Formula, Space group, Case, Theory, Remark, Result
BiIn3Te2, I4/mmm, interstitial C, r2SCAN+rVV10, -, binding energy for single-C insertion -3.31 eV; relaxation volume of one C interstitial 11.6 Å3; Δμ_tot of the cell upon incorporation of a single C atom 0.00 μB
TaPd5Au2, #139, C_i center, r²SCAN, -, binding energy for single-C insertion -1.50 eV; relaxation volume of one C interstitial 9.0 Å3; Δμ_tot of the cell upon incorporation of a single C atom 0.00 μB
TbPt7Ge2, I4/mmm, interstitial C, r²SCAN, 4f moments left out, binding energy for single-C insertion -3.18 eV; relaxation volume of one C interstitial 13.1 Å3; Δμ_tot of the cell upon incorporation of a single C atom 0.00 μB
Zr4N, #64, C_i center, r²SCAN, -, binding energy for single-C insertion 1.73 eV; relaxation volume of one C interstitial 3.1 Å3; Δμ_tot of the cell upon incorporation of a single C atom 0.00 μB
MgSi23, #223, C_i center, r²SCAN, with the framework broken, binding energy for single-C insertion -2.44 eV
Sc4C3, #220, C_i center, r²SCAN, may include the filling of a band, binding energy for single-C insertion -1.19 eV
orthorhombic nickel monosilicide, #62, C_i center, r²SCAN, -, binding energy for single-C insertion -3.13 eV; relaxation volume of one C interstitial 10.2 Å3; Δμ_tot of the cell upon incorporation of a single C atom 0.00 μB
La4Ni3Rh, Pmm2, interstitial C, r²SCAN, -, binding energy for single-C insertion -0.51 eV; relaxation volume of one C interstitial 5.5 Å3; Δμ_tot of the cell upon incorporation of a single C atom 0.00 μB
Nb10Ge7, #162, C_i center, r²SCAN, -, binding energy for single-C insertion 0.01 eV; relaxation volume of one C interstitial 2.5 Å3; Δμ_tot of the cell upon incorporation of a single C atom 0.00 μB
MoRu7, #187, C_i center, r²SCAN, -, binding energy for single-C insertion -1.10 eV; relaxation volume of one C interstitial 7.7 Å3; Δμ_tot of the cell upon incorporation of a single C atom 0.00 μB
Ti3GaC, #63, C_i center, r²SCAN, -, binding energy for single-C insertion -0.45 eV; relaxation volume of one C interstitial 6.6 Å3; Δμ_tot of the cell upon incorporation of a single C atom 0.00 μB
Zr3Pd12Hg, #123, C_i center, r²SCAN, -, binding energy for single-C insertion -2.08 eV; relaxation volume of one C interstitial 7.8 Å3; Δμ_tot of the cell upon incorporation of a single C atom 0.00 μB